Simulation summary

| Crystal | System | Method | Remark | Average initial-state Si 2p core-level binding energy shift with respect to the mean line position within the silicon [eV] | Lowest value of the initial-state Si 2p core-level shift (CLS) with the mean line inside the Si taken as zero [eV] | max initial-state ΔE$_{B}$(Si 2p) relative to the mean E$_{B}$ inside the Si [eV] |
|---|---|---|---|---|---|---|
| HfO2/SiO2 on Si(110) | model's 13 Si atoms bonded to four O in the amorphous SiO2 on the channel's upper face in a stack | PBEsol on HSE06 geometries | atoms' shifts narrowly missed their lab check; one small model of the interface; the frozen core made Si's shifts 12% too large in test molecules; includes this model's interface dipole | 1.28 | 0.91 | 1.81 |